Simulation summary

1. a-SiO2 slab with 4.1 surface OH per nm², reaction O-H* + AlMe3 → O-AlMe2* + CH4 (AlMe3 = trimethylaluminium) at a full inhibitor layer of acetic acid (bound by AcOH + OH* → C2H3O2* + H2O; 3.4 per nm²), 1.45 nm² supercell, gas pressure 10 Pa: transition-state theory on rev-vdW-DF2//r²SCAN+rVV10 (remark: not checked against measurements; one patch of a glass that a learned potential made; the slab has a lower form; with estimated vibrations) log10(net TOF / s⁻¹) at 150 °C, without competing reactions -1.2, log10(net TOF / s⁻¹) at 250 °C, without competing reactions -1.2, log10(net TOF / s⁻¹) at 350 °C, without competing reactions -1.3